First-principles data

formula  space group  system  method  remark  result
CuTl5  P4/mmm  -  PBEsol  without LO-TO splitting  top zone-centre optical mode 95 cm-1
tetragonal Ir<sub>5</sub>Ni<sub>3</sub>  I-4m2  -2.4% biaxial strain parallel to (001)  HSE06  -  electronic DOS in a window of about ±0.2 eV centered on the Fermi energy 0.888 states/eV per atom; E(ε) − E(0) 23.88 meV/atom; mean in-plane stress (negative in compression) -13.22 GPa
tetragonal CIN  P4/nmm  lattice fixed to that of CBrN  HSE06+D3  -  computed band gap 5.31 eV
rhombohedral Cu<sub>4</sub>Co<sub>8</sub>Sn<sub>3</sub>Si  R-3m  under an applied pressure of 4 GPa  r²SCAN  -  magnetic moment 0.46 μ_B/atom